Task: estimate the MACE-MPA-0 (machine-learned potential) result for zinc metasilicate (Imm2, #44) (relaxed from the Imm2 structure).
Answer: lowest Γ-point phonon frequency excluding acoustic modes (imaginary reported as negative) 100.9 cm^-1

Task: estimate the rev-vdW-DF2 result for ZnGeO2 (P4/nmm).
Answer: average volume per atom 13.6 Å³ per atom

Q: What does PBEsol give for FeIr3Ni3Ge (P4mm, #99) (remark: not the ground state)?
A: The formation energy from the elements is -0.10 eV per atom.

Task: estimate the PBE result for Na3As-type Rb3As (P63/mmc) (+2% biaxial strain in the (0001) plane).
Answer: strain energy 2.721 meV/atom and average in-plane stress (σ_xx + σ_yy)/2 (tensile > 0) 0.464 GPa